Simulation summary

Within PBEsol, a two-dimensional crystal of ordered SnSe0.5Te0.5 is found to have a share of 589 nm light that the free film absorbs of 15.51 % and a share of 193 nm light that the free film absorbs of 6.659 %.
A two-dimensional crystal of ordered MoSSe0.5Te0.5 (ε_biax = +2.4% in plane) was studied in HSE12s, where its share of 589 nm light that the free film absorbs equals 5.717 % and its share of 193 nm light that the free film absorbs equals 12.94 %.
Within evGW0@r2SCAN, a two-dimensional crystal of ordered PbSe0.5Te0.5 is found to have a share of 589 nm light that the free film absorbs of 7.525 % and a share of 193 nm light that the free film absorbs of 5.543 %.